Simulation summary

Compound, System, Theory, Remark, "Energy change from the stoichiometric interface (relative to N2 at 0 K, uncorrected) [eV per N removed]"
shorted MIM capacitor with a wurtzite Al0.67Sc0.33N(0001) dielectric and W(110) electrodes, "8 cation planes thick, ordered alloy with zigzag chains of the rarer cation, bcc W strained to fit the film, abrupt single-domain model, with 1/3 N removed for each outermost cation at its top interface, polarized toward the top interface", r2SCAN+rVV10, not checked against measurements; includes any change in the interface's reconstruction, 3.11